formula  symmetry  case  method  surface energy [J/m^2]
Mn6Fe2Co  Amm2  (100) surface  r²SCAN  1.90
Sc3P2S  Immm, orthorhombic  (010) facet  r²SCAN  0.78
V2ReC  P63/mmc, hexagonal  (10-10) facet  r²SCAN  2.44
MgIn5S8  F-43m, cubic  (111) facet  r²SCAN  0.19